First-principles data

crystal  system  theory  remark  result
free-standing Hf0.5Zr0.5O2 slab (parent phase: antipolar orthorhombic Pbca, orientation: (001), cation layers: 6)  indexed on a 10.0 × 5.2 × 5.1 Å cell, Hf and Zr in alternate planes, at -3% biaxial strain, bare  r2SCAN+rVV10  not checked against measurements  cation Bader charge averaged over cation layer 1 on both sides (layer 1 = outermost) 2.58 e; cation Bader charge averaged over cation layer 2 on both sides (layer 1 = outermost) 2.66 e; cation Bader charge averaged over cation layer 3 on both sides (layer 1 = outermost) 2.66 e
slab model of the monoclinic HfO2 (-101) surface (P21/c, free-standing, 8 cation layers)  in-plane lattice relaxed, with areas as cut, bare  r2SCAN+rVV10  not checked against measurements  cation Bader charge averaged over cation layer 1 on both sides (layer 1 = outermost) 2.58 e; cation Bader charge averaged over cation layer 2 on both sides (layer 1 = outermost) 2.64 e; cation Bader charge averaged over cation layer 3 on both sides (layer 1 = outermost) 2.65 e; cation Bader charge averaged over cation layer 4 on both sides (layer 1 = outermost) 2.65 e